Calculated properties

compound; space group; system; functional; remark; result
Sr2Pd4As2SbP; P4mm; +0.8% biaxial strain in the (100) plane; PET-MAD-S 1.6 (machine-learned potential); -; "energy relative to the unstrained cell 1.236 meV/atom; mean in-plane stress, positive in tension 1.199 GPa"
wurtzite copper(I) chloride; P6_3mc; +2% biaxial strain in the (0001) plane, other dimensions held; DFT (PBE); -; "energy relative to the unstrained cell 4.133 meV/atom; mean in-plane stress, positive in tension 1.886 GPa"
Pb2ZrTiO6; I4mm; -1.6% biaxial strain in the (001) plane; DFT (PBEsol); -; "energy relative to the unstrained cell 4.497 meV/atom; mean in-plane stress, positive in tension -3.128 GPa"
MgZn6O7; Imm2; +3% biaxial strain in the (001) plane; MACE-MPA-0 (machine-learned potential); -; "energy relative to the unstrained cell 6.461 meV/atom; mean in-plane stress, positive in tension 2.690 GPa"
CsKSnCl6 (cesium potassium tin chloride); F-43m; -2.4% uniaxial strain along [001]; DFT (PBE); -; "energy relative to the unstrained cell 0.581 meV/atom; uniaxial stress, positive in tension -0.236 GPa"
titanium dioxide-B; -; +2% uniaxial strain along [010], other dimensions held; PET-OMAD-S (machine-learned potential); -; "energy relative to the unstrained cell 4.351 meV/atom; uniaxial stress, positive in tension 5.775 GPa"
M'-yttrium tantalate; P2/c; +3% biaxial strain in the (100) plane, other dimensions held; PET-MAD-S 1.6 (machine-learned potential); -; "energy relative to the unstrained cell 21.75 meV/atom; mean in-plane stress, positive in tension 8.736 GPa"
ordered Zr0.5Ti0.5S2; P-3m1; +3% biaxial strain in the (0001) plane; PBE+D3(BJ); -; "energy relative to the unstrained cell 16.15 meV/atom; mean in-plane stress, positive in tension 4.461 GPa"
ordered NbAs0.25P0.75; C2; +2% biaxial strain in the (010) plane; DFT (PBEsol); -; "energy relative to the unstrained cell 14.34 meV/atom; mean in-plane stress, positive in tension 7.268 GPa"
tetragonal BaTiO3; P4mm; +0.75% biaxial strain in the (001) plane; PET-OMAD-S (machine-learned potential); -; "energy relative to the unstrained cell 1.230 meV/atom; mean in-plane stress, positive in tension 2.044 GPa"
ordered Hf0.25Ti0.75N; C2/m; -1.2% biaxial strain in the (100) plane; GFN1-xTB (tight binding); -; "energy relative to the unstrained cell 2.741 meV/atom; mean in-plane stress, positive in tension -4.753 GPa"
α-germanium monosulfide; -; +3% biaxial strain in the (100) plane, other dimensions held; rev-vdW-DF2; -; "energy relative to the unstrained cell 10.97 meV/atom; mean in-plane stress, positive in tension 2.617 GPa"
In2Ga3AlAs6 (indium gallium aluminum arsenide); P3m1; +0.5% biaxial strain in the (0001) plane; DFT-LDA; -; "energy relative to the unstrained cell 0.535 meV/atom; mean in-plane stress, positive in tension 0.708 GPa"
silver indium selenide (AgInSe2); P4/nmm; +3% biaxial strain in the (001) plane, other dimensions held; DFT (PBEsol); doubtful; energy relative to the unstrained cell 17.82 meV/atom
wurtzite indium antimonide; -; +2% biaxial strain in the (0001) plane; DFT-LDA; -; "energy relative to the unstrained cell 7.584 meV/atom; mean in-plane stress, positive in tension 1.731 GPa"
InGaO3 (indium gallium oxide); Cm; +2% uniaxial strain along [001]; MACE-MPA-0 (machine-learned potential); -; "energy relative to the unstrained cell 1.500 meV/atom; uniaxial stress, positive in tension 2.086 GPa"
m-zirconia; -; +1% uniaxial strain along [010]; DFT (PBEsol); -; "energy relative to the unstrained cell 0.827 meV/atom; uniaxial stress, positive in tension 2.474 GPa"
YInN2 (yttrium indium nitride); P4/nmm; +1.6% uniaxial strain along [110], other dimensions held; PET-MAD-S 1.6+D3(BJ) (machine-learned potential); -; "energy relative to the unstrained cell 2.884 meV/atom; uniaxial stress, positive in tension 4.091 GPa"
MgCd2SeTe2; Cm; -1.5% uniaxial strain along [010]; r²SCAN+D4; -; "energy relative to the unstrained cell 0.954 meV/atom; uniaxial stress, positive in tension -0.608 GPa"
In2PAs; Cm; -0.8% biaxial strain in the (001) plane; DFT (PBEsol); -; "energy relative to the unstrained cell 1.372 meV/atom; mean in-plane stress, positive in tension -1.028 GPa"
PdCrO2 (palladium chromium oxide); C2/m; -3% uniaxial strain along [010]; MACE-MPA-0 (machine-learned potential); -; "energy relative to the unstrained cell 5.962 meV/atom; uniaxial stress, positive in tension -5.339 GPa"
MnP-type nickel monosilicide; -; -1.6% biaxial strain in the (001) plane; PET-OMat-S (machine-learned potential); doubtful: it relaxed to a cell whose proportions differ from the given one's by over 8%; "energy relative to the unstrained cell 5.283 meV/atom; mean in-plane stress, positive in tension -4.445 GPa"
Mg2Zn2Si4P3N5; P1; -1% uniaxial strain along [100]; PET-OMat-S (machine-learned potential); -; "energy relative to the unstrained cell 1.079 meV/atom; uniaxial stress, positive in tension -2.405 GPa"
Nb3CrN4; Imm2; -1.5% biaxial strain in the (010) plane; CHGNet 0.3.0 (machine-learned potential); -; "energy relative to the unstrained cell 7.885 meV/atom; mean in-plane stress, positive in tension -8.292 GPa"
MgPb2TeO6; Fm-3m; +1.5% biaxial strain in the (001) plane; r2SCAN meta-GGA; -; "energy relative to the unstrained cell 4.048 meV/atom; mean in-plane stress, positive in tension 3.296 GPa"
TaNb2N3; P-6m2; -1.5% biaxial strain in the (0001) plane; PET-OMat-S (machine-learned potential); -; "energy relative to the unstrained cell 11.99 meV/atom; mean in-plane stress, positive in tension -11.82 GPa"
ordered Ge0.1Si0.9; I-4; -1.6% biaxial strain in the (001) plane; Tersoff (force field); -; "energy relative to the unstrained cell 4.662 meV/atom; mean in-plane stress, positive in tension -2.311 GPa"
cubic perovskite lanthanum aluminate; -; +1% biaxial strain in the (001) plane, other dimensions held; PET-OMat-S (machine-learned potential); -; "energy relative to the unstrained cell 2.989 meV/atom; mean in-plane stress, positive in tension 4.238 GPa"
In2Ga3PSb4; R3m; -2% biaxial strain in the (10-10) plane; DFT (PBE); -; "energy relative to the unstrained cell 6.995 meV/atom; mean in-plane stress, positive in tension -1.820 GPa"
HfZr2VN4 (hafnium zirconium vanadium nitride); Pmm2; +1.2% uniaxial strain along [010]; PET-OMat-S (machine-learned potential); -; "energy relative to the unstrained cell 2.203 meV/atom; uniaxial stress, positive in tension 5.115 GPa"
half-Heusler TiCoAs; F-43m; +1.5% shear strain between [001] and [110]; DFT (PBEsol); -; "energy relative to the unstrained cell 0.995 meV/atom; shear stress 1.511 GPa"
Pb3Sn3S5Se; Cm; -1.5% biaxial strain in the (001) plane; DFT (PBEsol); -; "energy relative to the unstrained cell 3.641 meV/atom; mean in-plane stress, positive in tension -1.555 GPa"